{"formula": "HfVF6", "sg": "I4/mmm, No. 139", "xc": "DFT (PBEsol)", "ΔHf [eV per atom]": -3.32}
{"formula": "Mo2IrCo2Pt3", "sg": "Pmm2, No. 25", "xc": "optB86b-vdW", "remark": "doubtful: it includes the strain energy of another functional's geometry", "ΔHf [eV per atom]": -0.15}